According to SevenNet-l3i5 (machine-learned potential), CaMnAsH in P4/nmm has a volume of 16.9 Å³ per atom.
At the DFT-r2SCAN level, YScC$_{3}$N$_{6}$ in P2$_{1}$/m (2 + 2 superlattice) shows a volume of 11.9 Å³ per atom.
According to DFT-PBEsol, YLuAg$_{2}$Te$_{4}$ in P-3m1 (1 + 1 superlattice) has a volume of 26.9 Å³ per atom.
According to DFT-HSE06, Mg$_{2}$LiY in P4/mmm (2 + 2 superlattice) has a density of states within about 0.4 eV of the Fermi level of 0.543 states/eV per atom.
According to r2SCAN+rVV10, KNaNb$_{2}$O$_{6}$ (sodium potassium niobate) in P4mm (2 + 2 superlattice) has a median energy of the optical transitions of 6.064 eV.
According to DD-PBE0, Mg2TiGeO6 in C2/m (1 + 1 superlattice) has a computed band gap of 4.27 eV.
At the DFT-r2SCAN level, YInCO in P6$_{3}$mc shows a computed band gap of 1.44 eV.
At the AM05 level, ScTiAu$_{2}$ in Pmm2 (1 + 1 superlattice) shows a net moment of 0.05 μB per atom.
According to GAM, WNi$_{3}$ in P4/mmm has a volume of 12.2 Å³ per atom.
According to SOGGA, Na$_{2}$SrSeS in P-3m1 (2 + 2 superlattice) has an energy of formation of -1.40 eV per atom.
At the PET-OMAD-S (machine-learned potential) level, WPd4 in I4/m shows an energy of formation of -0.16 eV per atom.
At the DFT-r2SCAN level, InCrFBrCl in Pmmm (1 + 1 superlattice) shows an energy of formation of -1.53 eV per atom.
At the DFT (LDA) level, Ta2Nb5V5 in P2/m (1 + 1 superlattice) (remark: doubtful: it includes the strain energy of another functional's geometry) shows an energy of formation of 0.10 eV per atom.
According to MACE-MPA-0 (machine-learned potential), Ti2TaNb in P21/m (2 + 2 superlattice) (remark: doubtful: it relaxed to a cell whose proportions differ from the given one's by over 8%) has a bulk modulus of 133 GPa.
According to DFT-PBEsol, Mo$_{6}$MgCd in Pm-3 (1 + 1 superlattice) has a bulk modulus of 214 GPa.
At the r2SCAN+D3(BJ)-ATM level, Nb$_{5}$RuSiGe in P-4m2 (2 + 2 superlattice) shows a density of states within about 0.4 eV of the Fermi level of 0.460 states/eV per atom.
At the r2SCAN-L level, AuIn$_{2}$ in I4/mcm shows a density of states within about 0.4 eV of the Fermi level of 0.368 states/eV per atom.
At the optPBE-vdW level, BiSeCl (bismuth selenochloride) in P6$_{3}$mc shows a volume of 31.2 Å³ per atom.
At the r2SCAN-L level, Zn$_{2}$GaMg in C2/m (remark: doubtful: it includes the strain energy of another functional's geometry) shows an energy of formation of 0.00 eV per atom.
According to DFT-r2SCAN, CaMnSbH in P4/nmm (remark: not the ground state) has a computed band gap of 0.00 eV.
At the DFT-HSE06 level, FeRuAlP in Pmm2 (1 + 1 superlattice) (remark: doubtful: the cell isn't fully relaxed) shows a volume of 13.6 Å³ per atom.
At the PBEsol+SOC level, GdCuSi in P6$_{3}$/mmc shows a density of states within about 0.4 eV of the Fermi level of 0.491 states/eV per atom, a largest spin moment on one atom of 6.771 μB and a largest orbital moment on one atom, in size of 0.036 μB.
According to DFT-PBEsol, CdSe (cadmium selenide) in P6$_{3}$/mmc has a computed band gap of 0.00 eV. As measured, CdSe (hexagonal, P63mc) has a band gap of 1.74 eV.
At the rMS-RPBEl level, Ag5Sn in Cmmm shows a reflectance at 589 nm of 74.41 %, a refractive index at 589 nm of 1.257, an extinction coefficient at 589 nm of 3.815, a refractive index at 193 nm of 1.056 and an extinction coefficient at 193 nm of 1.480.